| Compound | Case | Theory | Remark | Result |
|---|---|---|---|---|
| amorphous In-Ga-Zn oxide (In:Ga:Zn = 3:1:2) | In atom (bonded to 6 O at 2.08 to 2.56 Å), defect-free, quenched sample 4 | r²SCAN | such values missed their lab check, which had only other elements; a learned potential made the glass | quadrupole coupling C_Q of ¹¹⁵In -198 MHz; field-gradient asymmetry η 0.31 |
| amorphous multicomponent oxide with In, Ga and Zn cations in a mole ratio of 5:1:3 | In atom (bonded to 6 O at 2.06 to 2.29 Å), defect-free quenched configuration #4 | HSE06 on r2SCAN geometries | such values missed their lab check, which had only other elements; a learned potential made the glass; the sign means little, as η is near 1 | quadrupole coupling C_Q of ¹¹⁵In -183 MHz |
| amorphous indium-gallium oxide (1:1 In:Ga) | In atom (with a share of the trapped electrons; neighbours O at 2.09, 2.19, 2.29 and 2.38 Å; nearest metal In at 2.87 Å; 1.55 Å from the defect) at an O vacancy (charge 0; the missing O was bonded to 2 In and 1 Ga; nearest metals In at 1.6 Å, In at 1.8 Å, Ga at 2.2 Å, Ga at 3.6 Å and Ga at 3.7 Å) | r²SCAN | such values missed their lab check, which had only other elements; a learned potential made the glass | quadrupole coupling C_Q of ¹¹⁵In -272 MHz; field-gradient asymmetry η 0.44 |
| am-In2O3 | In atom (bonded to 5 O at 2.06 to 2.17 Å), defect-free quenched configuration #1 | LAK on r2SCAN geometries | such values missed their lab check, which had only other elements; a learned potential made the glass; the sign means little, as η is near 1 | quadrupole coupling C_Q of ¹¹⁵In 121 MHz |